Calculated properties

TASK run on V_Si near the a-SiO2/a-InGaZnO4 interface, 1.8 Å into the a-SiO2 from interface 1 (remark: one site in one model; shallow levels aren't counted; includes a wider rearrangement of the stack) finished: stable charge state at the VBM of amorphous InGaZnO4 = 2 e, thermodynamically stable charge state for EF at the a-InGaZnO4 CBM = -4 e